Simulation summary

- LaO$_{3}$Pd in Pnma, at the r2SCAN equilibrium geometry, lattice constants ordered c < a < b: r2SCAN with spin–orbit coupling product of bulk resistivity and electron mean free path for current along a, with constant mean free path 13.8 ×10⁻¹⁶ Ω m², b-axis ρ₀λ figure of merit in the constant-mean-free-path approximation 45.3 ×10⁻¹⁶ Ω m², ρ₀λ product along c (constant mean free path approximation) 15.4 ×10⁻¹⁶ Ω m², product of bulk resistivity and electron mean free path ρ$_{0λ}$ (constant λ, conductivity averaged over directions) 18.8 ×10⁻¹⁶ Ω m²
- amorphous HfO$_{2}$ surface bearing 6.7 OH groups per nm², RuO4 adsorbed, 1.19 nm² supercell: r2SCAN+rVV10 (remark: a structure isn't fully relaxed; one patch of a glass that a learned potential made) Δμ per cell on adsorption (positive for positive end outward) -0.08 e Å, zero-point vibrational energy correction to E$_{ads}$ 0.01 eV, entropy of adsorption in the harmonic approximation at 250 °C and 1 bar -149 J/(mol K)
- substitution step from [B(OH)$_{3}$] + C$_{2}$H$_{2}$O$_{4}$ to [B(C$_{2}$O$_{4}$)(OH)(H$_{2}$O)] + H$_{2}$O in water, ligand, in any protonation state: oxalate: r2SCAN-D4/SMD//B3LYP-D4 with 12 explicit outer waters (remark: not checked against measurements, and ωB97M-V/SMD's mean absolute error on binding constants is 1.8 log units; a species often fell apart among outer waters) log K value for the reaction at 25 °C 1.1
- wurtzite GaN in P63mc, F on N's site, charge +1, spin 1/2, about Cs symmetry, nucleus: N with 4 Ga at 1.91 to 1.97 Å, 3.77 Å from the atom with the most spin, mean of 2 alike: DD-PBE0 on HSE06 geometries (remark: this charge is never the stable one) ¹⁴N isotropic hyperfine coupling constant 7.10 MHz, axial part b of the ¹⁴N hyperfine interaction (A∥ = a$_{iso}$ + 2b) 0.74 MHz, e²Qq/h (¹⁴N) 0.44 MHz, Voronoi spin population of the atom 0.017 electrons